Calculated properties

We ran rVV10 on Mg3NCl2I in Pm, #6 and found that its volume per atom is 23.7 Å^3/atom.
When Tl4SbAsBi2 in I-4, #82 is calculated with N12, the electronic DOS in a window of about ±0.2 eV centered on the Fermi energy is 0.203 states/eV per atom.
When Ca3AlO in Pm-3m, #221 is calculated with DFT-r2SCAN, the lattice constant a is 4.823 Å, the ρ is 2.416 g/cc and the mean distance to the closest neighbouring atom is 2.611 Å.
We ran sX-LDA on Be2ZnCdSe4 in Pm, #6 and found that its theoretical band gap is 2.52 eV.
When Zr2GaSb3 in P-4m2, #115 (+2.4% shear strain between [100] and [001]) is calculated with DFT-r2SCAN, the mean distance to the closest neighbouring atom is 2.911 Å, the d_min(Sb–first shell) is 2.778 Å and the longest Sb–X distance (X = first-shell neighbor) is 3.506 Å.
We ran vdW-DF2 on HfRuIrAl in F-43m (-1% uniaxial strain along [111]) and found that its energy relative to the unstrained structure is 1.314 meV/atom and its axial stress under uniaxial loading (tensile positive) is -2.476 GPa.
We ran DFT (LDA) on CsRbCa2As2 in P4mm, #99 and found that its volume per atom is 33.3 Å^3/atom.
We ran N12 on IrPt4 in I4/m, #87 and found that its volume per atom is 14.9 Å^3/atom.